DFT results

monoclinic CaCrNbO₅ (C2/c) | r²SCAN | magnetic moment: 0.00 μB per atom
α-elemental iron | PBEsol | magnetic moment: 2.12 μB per atom; vs lab value: saturation moment per atom = 2.2 μB (bcc)
rhombohedral CrTaC₂ (R3̄m), AFM stacking of FM (112̄0) layers | PBE | magnetic moment: 0.00 μB per atom
tetragonal Ag₂MnSiO₅ (P4/nmm) | r²SCAN | magnetic moment: 0.33 μB per atom
hexagonal CsVBr₃ (P6₃/mmc), biaxially strained by +1.5% in the (0001) plane | PBEsol | magnetic moment: 0.60 μB per atom
face-centered cubic cobalt metal, biaxially strained by +1.2% in the (001) plane | r²SCAN | magnetic moment: 1.85 μB per atom; vs lab value: unstrained Co (fcc, Fm-3m): saturation moment per atom = 1.8 μB
orthorhombic Co₂PtPd (Pmmm), FM ordering | r²SCAN | magnetic moment: 1.21 μB per atom
cubic perovskite potassium trifluoronickelate (Pm3̄m), (001) plane strained biaxially by +3%, remaining dimensions unchanged | vdW-DF-cx | magnetic moment: 0.00 μB per atom
cubic VCl (Fm3̄m) | AM05 (remark: not the ground state) | magnetic moment: 1.74 μB per atom
monoclinic copper(I) chromite (C2/m), cell parameters taken from PdCrO₂ | PBEsol | magnetic moment: 0.00 μB per atom
tetragonal Fe₃PtNi (P4mm), +2.4% axial strain in the [001] direction | PBEsol (remark: doubtful) | magnetic moment: 1.80 μB per atom
orthorhombic YMnAl₃ (Pnma) | PBE | magnetic moment: 0.38 μB per atom
elpasolite Rb₂KVF₆ | r²SCAN | magnetic moment: 0.20 μB per atom
trigonal Co₂AuIn₂ (P3m1) | PBEsol (remark: doubtful) | magnetic moment: 0.38 μB per atom
trigonal Mn₂Cu₇P₃ (P3̄c1) | PBE | magnetic moment: 0.00 μB per atom
monoclinic Ca₂Ti₂MnO₈ (C2/m), biaxially strained by +1% in the (001) plane | PBEsol | magnetic moment: 0.23 μB per atom
tetragonal CuZnO₂ (P4̄m2) | HSE06 | magnetic moment: 0.25 μB per atom
orthorhombic Sb₂RuFeO₆ (Pmm2) | r²SCAN | magnetic moment: 0.46 μB per atom
orthorhombic RbFeHfF₇ (Cmcm) | r²SCAN | magnetic moment: 0.40 μB per atom
monoclinic CrPdOSe (Pm), +1.6% axial strain in the [001] direction | WC | magnetic moment: 0.00 μB per atom
B2 CoFe (Pm3̄m) | r2SCAN+rVV10 | magnetic moment: 2.39 μB per atom; vs lab value: saturation moment per atom = 2.35 μB (CuZn type, 0 K, ordered state)
orthorhombic LaCrGe₂ (Cmcm) | PBEsol | magnetic moment: 0.84 μB per atom
VSiC2 (P3m1), on the lattice of MoSiC2 | RPBE | magnetic moment: 0.07 μB per atom
trigonal ordered ReS₁.₅Te₀.₅ (P3m1) | PBEsol | magnetic moment: 0.06 μB per atom